Simulation summary

Within SCAN, Zr3Cu4SiGe [P-6] (remark: doubtful: it includes the strain energy of another functional's geometry) is found to have a formation energy per atom of -0.58 eV/atom.
Within DFT-r2SCAN, rhombohedral Mo2Ti3C2N3 [R3m, No. 160] (at a pressure of 12 GPa) is found to have a volume of 9.6 Å³ per atom.
tetragonal Ti3Mn2Pd intermetallic [P4/mmm, No. 123] was studied in DFT-r2SCAN (remark: doubtful: it includes the strain energy of another functional's geometry), where its formation energy per atom equals -0.34 eV/atom.
Within DFT-PBEsol, rhombohedral Y4Zn2Al intermetallic [R-3m, No. 166] is found to have a volume of 24.1 Å³ per atom.
Within MACE-MPA-0 (machine-learned potential), cubic HfMnCoRh intermetallic [F-43m, No. 216] (under uniaxial strain of +1% in the [001] direction) is found to have a volume of 14.9 Å³ per atom.
Within SevenNet-0 (machine-learned potential), orthorhombic LaNi3PtIn6 intermetallic [Amm2, No. 38] is found to have a formation energy per atom of -0.35 eV/atom.
3R-InCuO2 (shear strain of +1.12% between the [0001] and [11-20] directions) was studied in DFT-PBEsol, where its CBM effective mass equals 0.50 mₑ.
orthorhombic NaCd2InS4 (sodium cadmium indium sulfide) [Amm2, No. 38] was studied in DFT (LDA) (remark: doubtful: it includes the strain energy of another functional's geometry), where its relative energy vs. I-42m ordering equals 75.60 meV atom⁻¹.
Within GW (G0W0@PBEsol), In5Ga3Se7S [P3m1] (+0.8% biaxial strain in the (0001) plane) is found to have a calculated smallest direct gap of 1.118 eV.
Mn5Ru [Amm2] was studied in DFT-r2SCAN, where its volume equals 11.0 Å³ per atom.
Within HSE06+D3(BJ), trigonal Mo3TaS7Se [P3m1, No. 156] is found to have a formation energy per atom of -1.07 eV/atom.
Within DFT-PBEsol, rhombohedral YScAsSb [R3m, No. 160] is found to have a lowest optical phonon frequency at Γ (imaginary shown as negative) of 133.9 cm^-1.
hexagonal TiSe2 (titanium selenide) [P63mc, No. 186] (ε_biax = -3% in the (0001) plane, all other strains zero) was studied in PBEsol+DMFT, where its maximum long-time d-shell magnetic moment in the paramagnetic phase equals 0.060 μB, its maximum short-time (τ = 0) d-shell moment equals 1.491 μB and its quasiparticle mass renormalisation equals 1.105.
Within WC, monoclinic BaScAgSe3 (barium scandium silver selenide) [P21/m, No. 11] is found to have a calculated E_g of 0.57 eV.
K2ZrTaN6 [Fm-3m] was studied in rSCAN, where its N(E) within ~0.2 eV of E_F equals 1.192 states/eV per atom.
orthorhombic PbTi2SnO6 (lead titanium tin oxide) [Amm2, No. 38] (under uniaxial strain of -1.5% in the [100] direction) was studied in DFT-HSE06 (remark: doubtful), where its CBM effective mass equals 1.29 mₑ.